When an undercoordinated C site (one dangling bond, three bonds to Si) occupied by As instead of C near the interface of SiO₂ on {0001}-oriented 4H-SiC (depth 0.9 Å in the 4H-SiC, SiO₂ on C-face (0001̄), interface 2) is calculated with HISS (remark: one site in one model; the same calculation in HSE06 missed its lab check), the thermodynamic transition level ε(+1/0) relative to the 4H-SiC valence band maximum is 0.11 eV.
We ran TASK on a C vacancy near the interface of Al2O3 on 4H-SiC(0001) (1.4 Å into the 4H-SiC from interface 1, the Si face, (0001), of 4H-SiC against Al2O3, at a site bonded to 4 Si) (remark: one site in one model; a metastable level in HSE06; the defect moves or rebonds away from this site; not converged with the cell's size; the same calculation in HSE06 missed its lab check) and found that its thermodynamic transition level ε(+4/+3) relative to the 4H-SiC valence band maximum is 0.03 eV.